{"compound": "tetragonal In2GaAsSb2", "space_group": "P-4m2", "method": "PET-MAD-S 1.6 (machine-learned potential)", "lowest optical phonon at the zone centre (negative if imaginary) [cm⁻¹]": 35.14}
{"compound": "orthorhombic ordered Sn0.2Ge0.1Si0.7", "space_group": "Imm2", "method": "r2SCAN meta-GGA", "lowest optical phonon at the zone centre (negative if imaginary) [cm⁻¹]": 58.77, "mean lattice thermal conductivity at 300 K [W/(m K)]": 34.61, "mean lattice thermal conductivity at 300 K with a single isotope of each element [W/(m K)]": 38.00}
{"compound": "monoclinic ordered Ge0.125Si0.875", "space_group": "Cm", "method": "DFT-LDA", "lowest optical phonon at the zone centre (negative if imaginary) [cm⁻¹]": 95.40}
{"compound": "trigonal sodium hexachloroplumbate", "space_group": "P-3m1", "method": "r2SCAN meta-GGA", "lowest optical phonon at the zone centre (negative if imaginary) [cm⁻¹]": -71.81}
{"compound": "tetragonal YScZn6", "space_group": "P4/mmm", "method": "HSE06 hybrid DFT", "lowest optical phonon at the zone centre (negative if imaginary) [cm⁻¹]": 55.04}
{"compound": "orthorhombic MnNi5", "space_group": "Cmmm", "system": "lattice parameters set to TaNi5 values", "method": "MACE-MPA-0 (machine-learned potential)", "lowest optical phonon at the zone centre (negative if imaginary) [cm⁻¹]": 144.7}
{"compound": "rhombohedral MgLa2SnO6", "space_group": "R-3", "system": "+0.8% uniaxial strain parallel to [0001]", "method": "HSE06 hybrid DFT", "lowest optical phonon at the zone centre (negative if imaginary) [cm⁻¹]": -47.47}
{"compound": "orthorhombic Mo2Sn3Pb", "space_group": "Fmm2", "method": "DFT (PBEsol)", "lowest optical phonon at the zone centre (negative if imaginary) [cm⁻¹]": 84.57}